compound & space group & method & remark & formation energy per atom [eV per atom] & experimental value \\
\hline
ordered Sn0.25Si0.75O2 & Fmm2 & PBE+D3(BJ) & doubtful: it includes the strain energy of another functional's geometry & -2.29 & - \\
Ca2SO & P4/mmm & DFT (PBEsol) & - & -2.36 & - \\
Ti6BSi2 & P-62m & DFT (PBEsol) & doubtful: it includes the strain energy of another functional's geometry & -0.70 & - \\
HfGeO4 & P4/nbm & DFT (PBEsol) & - & -2.63 & - \\
CrB-type YSi & - & LAK & doubtful: it includes the strain energy of another functional's geometry & -0.82 & formation enthalpy = -135 kJ/mol (298 K) \\
Mn3CrGeO7 & P63 & PBE+U & - & -2.07 & - \\
1T-HfS2 & P-3m1 & PBE+D3(BJ) & - & -1.70 & - \\
AlCu2W & Fm-3m & MACE-MPA-0 (machine-learned potential) & - & 0.25 & - \\